Formula, Space group, Theory, Result
Cs2RbBi, P63/mmc, r2SCAN+rVV10, magnitude of the Rb quadrupole coupling constant 26.0 MHz; maximum rubidium nuclear quadrupole resonance (NQR) frequency 13.0 MHz; bismuth electric field gradient (Vzz) 2.46 ×10²¹ V/m²; EFG asymmetry parameter η at the Bi site 0.00; magnitude of the Bi quadrupole coupling constant 25.1 MHz; maximum bismuth nuclear quadrupole resonance (NQR) frequency 4.18 MHz
monoclinic As2 In1 Te3 Y6, C2/m, r2SCAN+rVV10, magnitude of the As quadrupole coupling constant 9.08 MHz; maximum arsenic nuclear quadrupole resonance (NQR) frequency 4.66 MHz
cubic Cu3 O12 Pr1 Ru4, Im-3, r2SCAN+U, magnitude of the Ru quadrupole coupling constant 44.8 MHz; maximum ruthenium nuclear quadrupole resonance (NQR) frequency 12.0 MHz; oxygen electric field gradient (Vzz) -7.67 ×10²¹ V/m²; EFG asymmetry parameter η at the O site 0.50; magnitude of the O quadrupole coupling constant 4.75 MHz; maximum oxygen nuclear quadrupole resonance (NQR) frequency 1.36 MHz
Ca2CuF6, Cmce, r2SCAN+U, magnitude of the Cu quadrupole coupling constant 86.6 MHz; maximum copper nuclear quadrupole resonance (NQR) frequency 43.3 MHz
SrPdO(AsO4), C2/c, r²SCAN, magnitude of the As quadrupole coupling constant 46.8 MHz; maximum arsenic nuclear quadrupole resonance (NQR) frequency 24.4 MHz
CaPdGa2Al4, P4/mmm, r²SCAN, magnitude of the Ga quadrupole coupling constant 1.76 MHz; maximum gallium nuclear quadrupole resonance (NQR) frequency 0.878 MHz; aluminum electric field gradient (Vzz) 1.44 ×10²¹ V/m²; EFG asymmetry parameter η at the Al site 0.29; magnitude of the Al quadrupole coupling constant 5.09 MHz; maximum aluminum nuclear quadrupole resonance (NQR) frequency 1.50 MHz
orthorhombic Ba1 Mn2 O3, Immm, r2SCAN+U, magnitude of the Mn quadrupole coupling constant 18.8 MHz; maximum manganese nuclear quadrupole resonance (NQR) frequency 5.51 MHz
Sc2Ni2Zn3, C2/m, r²SCAN, magnitude of the Ni quadrupole coupling constant 8.33 MHz; maximum nickel nuclear quadrupole resonance (NQR) frequency 4.76 MHz
orthorhombic Ca1 Zn1, Cmcm, r²SCAN, magnitude of the Zn quadrupole coupling constant 11.4 MHz; maximum zinc nuclear quadrupole resonance (NQR) frequency 3.15 MHz
orthorhombic Ca2 La1 Si4, Immm, r²SCAN, magnitude of the La quadrupole coupling constant 22.8 MHz; maximum lanthanum nuclear quadrupole resonance (NQR) frequency 4.75 MHz
tetragonal Al1 Pd2 Sc1, P4/mmm, r²SCAN, magnitude of the Pd quadrupole coupling constant 38.4 MHz; maximum palladium nuclear quadrupole resonance (NQR) frequency 11.5 MHz; aluminum electric field gradient (Vzz) -0.75 ×10²¹ V/m²; EFG asymmetry parameter η at the Al site 0.00; magnitude of the Al quadrupole coupling constant 2.66 MHz; maximum aluminum nuclear quadrupole resonance (NQR) frequency 0.797 MHz
monoclinic As1 Ca1 Cr1 O5, C2/c, r2SCAN+U, magnitude of the Cr quadrupole coupling constant 51.1 MHz; maximum chromium nuclear quadrupole resonance (NQR) frequency 25.6 MHz; arsenic electric field gradient (Vzz) 1.86 ×10²¹ V/m²; EFG asymmetry parameter η at the As site 0.43; magnitude of the As quadrupole coupling constant 14.0 MHz; maximum arsenic nuclear quadrupole resonance (NQR) frequency 7.20 MHz